First-principles data

Compound	Space group	Case	Theory	Remark	Result
zinc-blende AsGa	F-43m	fluorine replacing arsenic (FAs), spin-polarized, total moment 1 μB at charge state +1 and 0 μB at charge state 0	HSE	one charge is never the lowest (negative U); it has rearranged away from the named sites; one vibration describes it poorly; such barriers missed their lab check, and real ones can be far lower	electron capture barrier Eb (classical, CCD, initial charge state q = +1) 0.06 eV; classical hole capture barrier at charge 0 from the configuration coordinate diagram 0.13 eV
one Pb atom on free-standing pristine monolayer 1T-PtS2	-	-	r2SCAN+rVV10	this method missed its lab check; may not be converged	Eb at the lowest-energy site, relative to the free atom (positive = bound) 1.62 eV; transition-state energy relative to the isolated atom, for passage through the sheet 2.01 eV; energy at the most stable site relative to bulk Pb 1.48 eV; saddle-point energy for Pb permeation through the sheet, relative to bulk Pb 5.11 eV
ScF3(100) at its fivefold site	-	ligand transfer F* + SiHCl(CH3)2 → Cl* + SiHF(CH3)2, which hands Cl to a top Sc atom (originally bonded to 5 F), 1.62 nm² cell	transition-state theory on RPBE//r2SCAN+rVV10	r2SCAN+rVV10 missed its lab check on barriers; a lower path may exist	log10 of the pseudo-first-order rate constant in s⁻¹ per free site, from the gas at 1 Torr and 150 °C -12.0; log10 of the pseudo-first-order rate constant in s⁻¹ per free site, from the gas at 1 Torr and 250 °C -9.8; log10 of the pseudo-first-order rate constant in s⁻¹ per free site, from the gas at 1 Torr and 350 °C -8.3
S adsorbed on clean Ag(111), coverage 10.4 nm⁻²	-	surface unit cell of 0.86 nm²	r2SCAN+rVV10	a rebuilt layer, which a real surface needn't reach	avg. Bader partial charge prior to modification, surface Ag binding 1 added S 0.02 e; post-modification mean Bader charge of surface Ag bound to 1 added S 0.11 e; average initial length of the Ag–Ag back bonds left unbroken by the modification, for surface Ag atoms that bond to 1 added S 2.880 angstrom; avg. Ag-Ag back bond length, modified surface, intact bonds, surface Ag with 1 added S 2.895 angstrom
reaction SiH3Cl* → SiH3* + Cl* on Si-terminated CoSi2(111) precovered with 4.0 (Cp) per nm²	-	1.49 nm² surface supercell	r2SCAN+rVV10//rev-vdW-DF2	the same calculation in rev-vdW-DF2 missed its lab check on clean surfaces' barriers; the layer has a lower arrangement that the search missed; a structure isn't fully relaxed; a lower path, on which other bonds change too, may exist; the barrier may be too low, as DFT didn't follow the whole path	activation energy from the adsorbed reactant 1.57 eV; apparent activation barrier, referenced to the gas-phase reactant 1.15 eV
β-Ga2O3	C2/m	Mo on Ga's site, on the Ga site with 4 O neighbours at a mean 1.84 Å, net spin 0 μB at charge +3 and 1 μB at charge +2, in a metastable form at charge +2	HSE	the host also self-traps holes; such barriers missed their lab check, and real ones can be far lower	classical hole capture barrier at charge +2 from the configuration coordinate diagram 0.06 eV; Eb (Marcus), hole capture, q = +2 0.05 eV
second intermediate in the aqueous cleavage of the Ge-Ge bond of GeH2(OH)-GeH3 (a cluster model of germanium) by OH⁻ with N(CH3)4⁺	-	3 further explicit waters, etchant at 1 mol/L, its parts already together, associative path; at this point: with the bond broken and a new group on the center	B3LYP-D4/C-PCM	-	Ge-Ge bond distance (bond to the leaving group) 4.350 angstrom
cubic O3Y2	Ia-3	bismuth replacing yttrium (BiY), at the Y site with 6 O neighbors (average distance 2.28 Å), spin moment 1 μB in the -1 charge state and 0 μB in the -2 charge state, with the -2 charge state in a metastable structure	DD-r2SCAN	one charge is never the lowest (negative U)	generalised configuration coordinate offset ΔQ between the -1 and -2 charge states 6.58 amu^½ Å; maximum displacement of any atom between the q = -1 and q = -2 geometries 0.42 angstrom